DFT results

With OFR2, we obtain for the strontium calcium zinc arsenide SrCaZnAs2 (Cmc2_1) a hole eff. mass (directional harmonic avg.) of 0.271 m0.
With LDA, we obtain for the sodium silver niobium oxide Na2AgNbO4 (I-42m) a hole eff. mass (directional harmonic avg.) of 2.117 m0.
Calculations on Cs2CdCl3I (I4mm) with r2SCAN (remark: doubtful: two programs disagree under PBEsol) yield a hole eff. mass (directional harmonic avg.) of 2.053 m0.
With rev-vdW-DF2, we obtain for HfZr2S3Se3 (P3m1) a hole eff. mass (directional harmonic avg.) of 0.291 m0.
With PBEsol, we obtain for the calcium tin telluride CaSnTe2 (R-3m) a hole eff. mass (directional harmonic avg.) of 0.226 m0, a GH of 24.56 GPa, a VRH Young's modulus of 61.89 GPa, an elastic stiffness c11 of 72.36 GPa and an elastic stiffness c12 of 20.90 GPa.
Calculations on TiSiO4 (I4_1md) with PBEsol yield a hole eff. mass (directional harmonic avg.) of 1.547 m0 and a maximum zone-centre vibrational frequency of the computational cell of 872.4 1/cm.
Calculations on FrCsBaSrF6 (F-43m) with WC (remark: doubtful) yield a hole eff. mass (directional harmonic avg.) of 1.447 m0.
With MVS, we obtain for IBr3Cl4 (Pm) (remark: doubtful) a hole eff. mass (directional harmonic avg.) of 0.581 m0.